{"compound": "HfCl(OH)⁻ + Cl dissociation channel of electron attachment to an isolated HfCl2(OH) molecule", "method": "ωB97M-V//ωB97X-D3(BJ)", "remark": "not checked against measurements", "thermochemical reaction threshold ΔE(0 K) [eV]": 4.35}
{"compound": "gas-phase EI fragmentation pathway Cu(CO)3 + e⁻ → [Cu(CO)2]⁺ + CO + 2e⁻", "method": "B2GP-PLYP-D3(BJ)//ωB97X-D3(BJ)", "remark": "not checked against measurements", "thermochemical reaction threshold ΔE(0 K) [eV]": 7.05}
{"compound": "NCO⁻ formation from PCl2(NCO) by gas-phase DEA with loss of neutral PCl2", "method": "CCSD(T)//ωB97X-D3(BJ)", "remark": "not checked against measurements", "thermochemical reaction threshold ΔE(0 K) [eV]": -0.01}
{"compound": "gas-phase ion-pair formation e⁻ + InPhCl2 → InPhCl⁺ + Cl⁻ + e⁻", "method": "r²SCAN-D4//ωB97X-D3(BJ)", "remark": "not checked against measurements", "thermochemical reaction threshold ΔE(0 K) [eV]": 7.16}
{"compound": "gas-phase dissociative ionization e⁻ + B(CH2SiMe3)Cl2 → B(CH2SiMe3)Cl⁺ + Cl + 2 e⁻", "method": "ωB97M-V//ωB97X-D3(BJ)", "remark": "not checked against measurements", "thermochemical reaction threshold ΔE(0 K) [eV]": 11.23}
{"compound": "gas-phase EI fragmentation pathway Hf(GeH3)Cl3 + e⁻ → [HfCl3]⁺ + GeH3 + 2e⁻", "method": "B2GP-PLYP-D3(BJ)//ωB97X-D3(BJ)", "remark": "not checked against measurements", "thermochemical reaction threshold ΔE(0 K) [eV]": 10.53}
{"compound": "gas-phase dissociative electron attachment e⁻ + PH2Me → PH2 + CH3⁻", "method": "r²SCAN-D4//ωB97X-D3(BJ)", "remark": "not checked against measurements", "thermochemical reaction threshold ΔE(0 K) [eV]": 2.88}
{"compound": "gas-phase dissociative ionization e⁻ + Al(NEtMe2) → Al⁺ + NEtMe2 + 2 e⁻", "method": "CCSD(T)//ωB97X-D3(BJ)", "remark": "not checked against measurements", "thermochemical reaction threshold ΔE(0 K) [eV]": 6.63}
{"compound": "gas-phase ion-pair formation e⁻ + SnCl3(SMe) → SnCl3⁻ + SMe⁺ + e⁻", "method": "ωB97M-V//ωB97X-D3(BJ)", "remark": "not checked against measurements", "thermochemical reaction threshold ΔE(0 K) [eV]": 7.84}
{"compound": "the gas-phase dissociative electron attachment e⁻ + Te(SiMe3)Cl → TeCl + SiMe3⁻", "method": "B2GP-PLYP-D3(BJ)//ωB97X-D3(BJ)", "remark": "not checked against measurements", "thermochemical reaction threshold ΔE(0 K) [eV]": 2.12}
{"compound": "the gas-phase ion-pair formation e⁻ + Mo(PhEt) → Mo⁻ + PhEt⁺ + e⁻", "system": "PhEt: ethylbenzene", "method": "ωB97M-V//ωB97X-D3(BJ)", "remark": "not checked against measurements", "thermochemical reaction threshold ΔE(0 K) [eV]": 9.18}
{"compound": "dissociative electron ionisation of isolated NiCl(NH2) (products: NiCl, NH2⁺, 2 e⁻)", "method": "r²SCAN-D4//ωB97X-D3(BJ)", "remark": "not checked against measurements", "thermochemical reaction threshold ΔE(0 K) [eV]": 14.52}